| Crystal | Space group | System | Theory | Remark | Result |
|---|---|---|---|---|---|
| BaPtAl2 | Cmcm | - | DFT (PBEsol) | - | D(E) averaged from about 0.2 eV below to about 0.2 eV above E_F 0.599 states/eV per atom; modulus of rigidity (Hill average) 29.11 GPa; Hill-averaged Young's modulus 75.20 GPa; Poisson's ratio ν_H in the Hill approximation 0.292; polycrystalline longitudinal elastic wave velocity v_l 3.822 km/s; v_t (polycrystal) 2.072 km/s |
| Fe₂IrAl₃ | P4/mmm, No. 123 | - | DFT (r2SCAN) | doubtful: it includes the strain energy of another functional's geometry | formation energy per atom -0.46 eV/atom |
| Ba₂SrSeO₆ | Fm3̄m, No. 225 | (110) slab, slab thickness = 8.8 Å | hybrid DFT (HSE06) | - | γ_surf 1.17 J m⁻² |
| InAsS3 | - | Ti substituting for As in a sheet, 1 in 4 | DFT (PBEsol) | doubtful: the moment doesn't fit the electron count, so bands are partly filled on this k-mesh | theoretical largest spacing between adjacent energy levels near the Fermi level 0.616 eV; theoretical electronic gap between occupied and empty levels 0.000 eV |